[ωB97M-V//r²SCAN+rVV10] SiMe3(NMe2) adsorbed on fluorinated monoclinic ZrO2(001), with 7.5 bridging F per nm², molecular adsorbate, areal density 0.93 nm⁻² (remark: not checked against measurements): binding energy to the surface (negative if bound) = -1.36 eV
[BEEF-vdW on rev-vdW-DF2 geometries] bare tetragonal SrTiO3(001), TiO2-ended, ordered monolayer of the sulfonic acid C18H38O3S (R-SO3H → RSO3* + H*, R = octadecyl, H* on a surface anion), 2.2 molecules/nm², 2 per cell (remark: not checked against measurements): reaction energy per molecule relative to the uncoated surface and gas-phase molecules (negative = favorable) = -3.49 eV
[r²SCAN+rVV10] a-Al2O3 surface at a coverage of 7.2 OH/nm², band of the Al-O stretch of OH bonded to Al and Hf (one mode per cell) at the reacting site after the step O-H* + HfCl4 → O-HfCl3* + HCl, 1.1 nm² surface cell (remark: such values missed their lab check in r2SCAN+rVV10; one small patch, and a learned potential made the glass; other bonds also changed, which the equation doesn't show; the product may have lower forms): harmonic vibrational wavenumber ν̃ = 632 cm^-1, harmonic frequency ω of the deuterated analog (D for H) = 605 cm^-1
[harmonic transition-state theory on r²SCAN+rVV10//rev-vdW-DF2] the reaction (CH3)2NNH2* → N(CH3)2* + NH2* on Mo(110) precovered with 1.1 PhMe per nm², 1.75 nm² cell (remark: the same calculation in rev-vdW-DF2 missed its lab check on clean surfaces' barriers; may be too fast, as any rise to the separated fragments isn't counted): base-10 logarithm of the forward reaction rate constant in s⁻¹ at 200 °C = 9.8, base-10 logarithm of the forward reaction rate constant in s⁻¹ at 300 °C = 10.4, base-10 logarithm of the forward reaction rate constant in s⁻¹ at 400 °C = 10.9
[LAK on r²SCAN+rVV10 geometries] iodine-doped 2H-MoS2 (P63/mmc) at a doping level of 7.7×10²⁰ atoms/cm³ (2.08% S-site substitution), layered bulk, neutral dopants in a periodic supercell, undoped r2SCAN+rVV10 lattice parameters, without SOC (remark: not checked against measurements; its carriers are neither clearly free nor bound): impurity potential seen by electrons 0.00 eV from E_C at a crystal momentum transfer of 1.32 Å⁻¹ (rms matrix element × V_cell) = 28 eV Å³
[r2SCAN] single interstitial Li atom in a-TeO2, charge state +1, averaged over cells (remark: not checked against measurements; a learned potential made the glass): migration energy barrier to a distance of 10 Å, referenced to the lowest site = 1.00 eV
[r2SCAN] amorphous InGaZnO_x (In/Ga/Zn molar ratio 1/3/6), Zn atom (bonded to 4 O and 1 H; to 4 O without the defect; 1.83 Å from the defect) at interstitial H (charge -1; as H on metal; nearest metals Zn at 1.6 Å, Zn at 1.8 Å, Ga at 2.5 Å, Zn at 3.1 Å and Zn at 3.3 Å) (remark: not checked against measurements; a learned potential made the glass; usually not the lowest form at this charge; without the cell's charged background, about 0.2 eV higher per unit of positive charge; with the core hole its sign may differ): initial-state Zn 1s core-level shift (CLS) from the mean Zn binding energy in the defect-free film = -0.09 eV, initial-state ΔBE(Zn 1s) vs. the same atom without the defect = -0.31 eV
[PBEsol on r²SCAN geometries] monoclinic ZrO2(010) between TiN(001) electrodes with 5.5 more O per nm², N vacancy (4.3 Å into the electrode from the electrode's outer plane; nearest its centre are Ti at 2.1 Å, Ti at 2.2 Å and Ti at 2.2 Å) in a stack (remark: atoms' shifts narrowly missed their lab check; one small model of the interface): initial-state Ti 2p XPS shift produced by the defect at a single atomic site 2.1 Å from its center = -0.22 eV, initial-state Ti 2p CLS due to the defect, average of 2 atoms at r = 2.2 Å from the defect center, the 3rd highest of 3 sets at that distance = -0.34 eV, initial-state Ti 2p core-level binding-energy shift from the defect, 2-atom mean at 2.2 Å from the defect's centre, sort ranked 2nd highest in value of 3 there = -0.29 eV, initial-state Ti 2p core-level shift (CLS) in binding energy due to the defect for a single atom at 2.2 Å from its centre (highest in value of 3 inequivalent sites there) = -0.15 eV, average initial-state N 1s BE shift due to the defect for 2 atoms 2.9 Å from its center = 0.09 eV, average initial-state N 1s BE shift due to the defect for 6 atoms 3.0 Å from its center = 0.06 eV
[rev-vdW-DF2] the reaction Al(CH3)3* → Al(CH3)2* + CH3* on Al/Rh-terminated RhAl(110) precovered with 15.8 Al per nm², 1.01 nm² cell (remark: this method puts whole depositions too far uphill; the surface itself rearranges): reaction energy at infinite separation of the adsorbed species = -0.16 eV
[r2SCAN] β-gallia (C2/m), S substituting for O, 3-fold Ga-coordinated O site, mean distance 1.91 Å, total magnetic moment 1 μB for q = +1 and 0 μB for q = 0 (remark: one charge is never the lowest (negative U); from an extrapolated curve; such barriers missed their lab check, and real ones can be far lower): E_b (Marcus), electron capture, q = +1 = 1.18 eV
[rev-vdW-DF2] MoCl4* dissociation to MoCl3* + Cl* over Cl-precovered (8.1 nm⁻²), Si-terminated tetragonal MoSi2(112), supercell area of 1.24 nm² (remark: this method missed its lab check on clean surfaces' barriers; the layer has a lower arrangement that the search missed; the surface itself rearranges; may include a further rebuilding of the surface; no saddle, and the path may rise further): barrier along the proposed path, relative to the gas-phase reactant = 1.27 eV
[HSE06] monoclinic hafnium dioxide (P21/c), Mg substituting for Hf complexed with Nb substituting for Hf, charge -2, spin 1/2, about C1 symmetry, nucleus: Nb with 7 O at 1.92 to 2.31 Å, part of the defect and with the most spin (remark: not checked against measurements): C_Q(⁹³Nb) = 124 MHz, asymmetry of the EFG tensor = 0.38
[r²SCAN+rVV10] Zn2SiO4 in the amorphous state, reaction Si-O + HCl → Si-Cl + H-O of one molecule with one Si-O bond, for cleavage of one typical Si–O bond of length 1.63 Å, Si center bound to 4 O, departing O bound to 1 Si and 2 Zn, angles at O of 122° and 129° to the bond (remark: this method missed its lab check on reaction energies; a learned potential made the glass; other bonds change too; the search is unsure in glasses with a metal; the molecule falls apart with no barrier): product-state energy with the free molecule plus empty glass as the zero of energy (negative = more stable) = 1.50 eV
[PBEsol (partly with r²SCAN force constants) + T-matrix and Boltzmann transport] IGZO (ZnInGaO4) (R3m), Sn substituting for In, ordered approximant, net defect charge +1 e, 1×10²⁶ defects/m³, e-ph scattering omitted (remark: the same calculation in r2SCAN missed its lab check on dopants that give free carriers; the defect's scattering is probably a little low; the real, disordered material conducts heat much less well): mean defect scattering rate of 1 THz phonons = 0.051 ns⁻¹, mean defect scattering rate of 1.5 THz phonons = 0.22 ns⁻¹, mean defect scattering rate of 2 THz phonons = 0.59 ns⁻¹, mean defect scattering rate of 3 THz phonons = 19 ns⁻¹, mean defect scattering rate of 4 THz phonons = 17 ns⁻¹
[rev-vdW-DF2] formation of CHCHCHCHCH(ad) from an adsorbed Cp ligand on (111)-oriented copper (remark: this method missed its lab check): E_TS − E_IS, with the adsorbed reactant as initial state = 1.93 eV
[PBEsol] W diffusion along the Σ7 (21-30)[0001] symmetric tilt grain boundary in hcp Ru (remark: the same calculation in r2SCAN missed its lab check): ΔE_seg (reference: most stable solute site in bulk Ru, negative = segregation favored) = -0.39 eV
[r2SCAN] amorphous Ga-Zn-O with Ga:Zn = 2:1, O atom (neighbours Ga at 1.89 Å (which has 4 O), Ga at 1.91 Å (5 O), Ga at 1.98 Å (5 O), Zn at 2.12 Å (4 O); 3.74 Å from the defect) at an O vacancy (charge +2; the missing O was bonded to 2 Ga and 1 Zn; nearest metals Zn at 2.2 Å, Ga at 2.9 Å, Ga at 3.4 Å, Ga at 3.4 Å and Zn at 3.4 Å) (remark: such values missed their lab check; a learned potential made the glass; includes a lasting rearrangement of the glass): ¹⁷O quadrupole coupling C_Q (eQV_zz/h) = 3.63 MHz, asymmetry η_Q of the quadrupole coupling tensor = 0.31
[LDA] Mg,Ta-codoped polar orthorhombic Hf0.5Zr0.5O2 (Pca2₁) with 3.12% Mg and 6.25% Ta on the cation sites, 0 GPa, Zr15Hf14Ta2MgO64 quasirandom supercell, single configuration, single domain, 1-axis on the long axis, 3-axis on the polarization vector as defined from cubic fluorite (remark: not checked against measurements): elastic constant C44 = 89 GPa, elastic constant C55 = 94 GPa, elastic constant C66 = 132 GPa
[HSE06-D3(BJ)//r²SCAN+rVV10] amorphous SiO2 with 4.1 × 10¹⁴ OH groups/cm², reaction (O)2Al(OiPr)* + H2O → (O)2Al(OH)* + iPrOH (co-reactant's ligand exchange; following O-H* + AlMe2(OiPr) → O-AlMe(OiPr)* + CH4 and then O-H* + O-AlMe(OiPr)* → (O)2Al(OiPr)* + CH4; the grafted Al is bonded to two O, one OH and one Si of the surface), cell area 1.45 nm² (remark: one patch of a glass that a learned potential made): E_LUMO of the reacted slab vs. vacuum (any gas-phase product removed) = -1.78 eV
[DD-PBE0 on HSE06 geometries] hafnon (hafnium orthosilicate), Al substituting for Si complexed with a H interstitial, charge -1, spin 1/2, about C1 symmetry, nucleus: H with 4 O at 1.90 to 2.13 Å, 1 Al at 1.93 Å and 1 Si at 1.95 Å, part of the defect and with the most spin (remark: this charge is never the stable one): A_iso(¹H) = 1232 MHz, T(¹H) (A∥ = A_iso + 2T) = -6.36 MHz, atomic spin population (Voronoi partitioning) = 0.606 electrons
[r2SCAN] 4H-carborundum (P63mc), Ti substituting for Si complexed with an O interstitial, polytype 4H, defect charge -2, Si position with 4-fold C coordination at 1.88-1.89 Å (remark: such values missed their lab check): initial-state C 1s core-level binding-energy shift relative to the perfect crystal, averaged over 3 atoms 2.0 Å from the defect center = -1.54 eV, initial-state Si 2p core-level binding-energy shift relative to the perfect crystal, averaged over 3 atoms 2.3 Å from the defect center = -0.74 eV, initial-state C 1s core-level binding-energy shift relative to the perfect crystal, averaged over 2 atoms 2.9 Å from the defect center = -1.31 eV, initial-state C 1s core-level binding-energy shift relative to the perfect crystal, averaged over 2 atoms 3.0 Å from the defect center = -1.30 eV, initial-state Si 2p core-level binding-energy shift relative to the perfect crystal, averaged over 2 atoms 3.3 Å from the defect center = -0.78 eV, C 1s binding energy shift relative to defect-free bulk in the initial-state approximation (single atom 3.6 Å from the defect centre) = -0.46 eV
[rev-vdW-DF2] reaction Rh(acac)(cod)* → Rh(cod)* + acac* on Rh(111) precovered with 10.2 Si per nm², 1.57 nm² cell, acac: acetylacetonate, cod: 1,5-cyclooctadiene (remark: this method missed its lab check on clean surfaces' barriers; a bond is so stretched that an adsorbate may be little more than its pieces; an adsorbed state may be short-lived; only an estimate, as no saddle converged): E_TS − E_IS, with the adsorbed reactant as initial state = 0.30 eV
[r²SCAN+rVV10//rev-vdW-DF2] SiH2I2* → SiH2I* + I* on Ru/Si-terminated CsCl-type RuSi(110) with 12.3 F/nm² preadsorbed, supercell area of 0.97 nm² (remark: the same calculation in rev-vdW-DF2 missed its lab check on clean surfaces' barriers; the layer has a lower arrangement that the search missed; the surface itself rearranges; counts from the reactant's rearranged layer; the top may be too high, as its layer is in a higher form than the reactant's; may include a further rebuilding of the surface; only an estimate, as no saddle converged; it binds differently on the clean surface; the clean surface's value is doubtful; further bonds break past the saddle): change in apparent activation energy relative to the clean surface, both measured from the gas phase = 2.64 eV
[r²SCAN-D4//ωB97X-D3(BJ)] the reactant complex of the gas-phase protolysis InCl3 + HN(CH3)2 → In(N(CH3)2)Cl2 + HCl, singlet (remark: not checked against measurements): ΔH_298 with respect to the isolated reactants = -143.9 kJ/mol
[LAK on r²SCAN geometries] amorphous In-Ga-O with In:Ga = 1:2, O atom (bonded to 2 In and 1 Ga; 2.72 Å from the defect) at an O vacancy holding one H (charge -1; as H on metal; the missing O was bonded to 2 Ga; nearest metals Ga at 1.4 Å, Ga at 1.7 Å, Ga at 2.6 Å, In at 2.9 Å and In at 3.5 Å) (remark: such values missed their lab check; a learned potential made the glass; metals trap two of the electrons, and in HSE06 such forms are almost never as stable as charge +1): ¹⁷O quadrupole coupling C_Q (eQV_zz/h) = 4.95 MHz
[HSE06 (relaxed in HSE06)] oxygen interstitial (O_i) in a-In-Ga-Zn-O with In:Ga:Zn = 1:1:2, at a site where it rests at charge 0 as a peroxide ion, with O bonded to Zn at 1.97 Å, In at 2.17 Å, and O bonded to Zn at 2.06 Å, Zn at 2.06 Å, Zn at 2.41 Å, Fermi level at the conduction band minimum, against ½O2 (remark: a learned potential made the glass; not checked against measurements, and a related check on crystals missed; one site in one model): ΔE_f (charge 0) = 0.82 eV, ΔE_f (charge -1) = 0.49 eV, ΔE_f (charge -2) = -0.82 eV
[RPBE + harmonic transition-state theory on rescaled r²SCAN geometries and vibrations] CoTi (Pm-3m), C migration by the interstitial mechanism, under 1 bar each of CH4 and H2, as if the solution stayed dilute and no compound formed (remark: not checked against measurements; run without spin, though r2SCAN and PBEsol would make the crystal ferromagnetic; the whole cell distorts at a saddle, so it may depend much on the cell's size; reaching this path from the most stable site may cost more; beyond the dilute limit, so only a formal value): base-10 logarithm of the permeability in atoms per meter per second at 100 °C = 1.6, base-10 logarithm of the permeability in atoms per meter per second at 400 °C = 13.7, base-10 logarithm of the permeability in atoms per meter per second at 800 °C = 19.6
[DD-RSH-CAM] α-quartz germanium oxide, Be substituting for Ge: minimum Be–O interatomic distance in charge state +4 = 1.65 Å, off-center displacement of Be (charge state +4) = 2.60 Å, minimum Be–O interatomic distance in charge state +3 = 1.48 Å, off-center displacement of Be (charge state +3) = 2.53 Å, minimum Be–O interatomic distance in charge state +2 = 1.43 Å, off-center displacement of Be (charge state +2) = 0.70 Å
[PBEsol] strontium and tungsten co-doped tetragonal-phase Hf0.5Zr0.5O2 (P42/nmc), at 6.25% and 6.25% of cation sites, respectively, stress-free, Hf14Zr14Sr2W2O64 SQS supercell, one configuration (remark: not checked against measurements; the tetragonal cell is distorted, and is tetragonal only on average): shortest pseudocubic lattice parameter = 5.092 Å, median of the three pseudocubic lattice parameters = 5.096 Å, largest of the three pseudocubic cell lengths = 5.243 Å
[r2SCAN] amorphous InGaZnO_x (In/Ga/Zn molar ratio 1/2/1), O atom (bonded to 1 In, 1 Ga and 2 Zn; to 1 In, 1 Ga and 1 Zn without the defect; 3.02 Å from the defect) at an O vacancy with one H 3.9 Å away (charge -1; as H on metal; the missing O was bonded to 1 In and 2 Ga; the metals nearest to the vacant site are In at 1.4 Å, Ga at 1.7 Å, Zn at 2.2 Å, Ga at 2.8 Å and Zn at 3.6 Å) (remark: such values missed their lab check; a learned potential made the glass; metals trap two of the electrons, and in HSE06 such forms are almost never as stable as charge +1): ¹⁷O quadrupole coupling C_Q (eQV_zz/h) = 2.28 MHz, asymmetry η_Q of the quadrupole coupling tensor = 0.27
[LAK with a full core hole on r²SCAN geometries] amorphous In-Ga-O with In:Ga = 3:1, O atom (neighbours In at 2.03 Å (which has 4 O), In at 2.11 Å (5 O), In at 2.13 Å (6 O); 3.08 Å from the defect) at an O vacancy (charge +2; the missing O was bonded to 2 In and 1 Ga; nearest metals Ga at 2.0 Å, In at 2.5 Å, In at 3.0 Å, In at 3.2 Å and Ga at 3.4 Å), broadened by 1 eV, energy scale aligned to the experimental peak of ZnO (remark: such values missed their lab check; a learned potential made the glass; includes a lasting rearrangement of the glass): O K-edge onset energy (σ = 0.25 Mb) = 530.95 eV, centroid energy of the O K-edge absorption spectrum between 528 and 548 eV = 538.37 eV, X-ray absorption peak energy E_p (O K edge, 1st of 4 peaks) = 533.1 eV, E_peak (O K-edge XAS, 2nd of 4 peaks) = 536.0 eV, O K-edge absorption peak energy (3rd of 4 peaks) = 538.4 eV, photon energy of the 4th of 4 absorption maxima at the oxygen K edge = 543.5 eV
[r2SCAN] amorphous Ga-Zn-O with Ga:Zn = 1:5, Zn atom (bonded to 4 O; 3.88 Å from the defect) at interstitial H (charge -1; as a hydroxyl; nearest metals Zn at 2.4 Å, Zn at 2.4 Å, Zn at 2.5 Å, Ga at 2.6 Å and Zn at 2.8 Å) (remark: such values missed their lab check; a learned potential made the glass; metals trap two of the electrons, and in HSE06 such forms are almost never as stable as charge +1): ⁶⁷Zn quadrupolar coupling constant C_Q = 18.4 MHz, asymmetry η_Q of the quadrupole coupling tensor = 0.74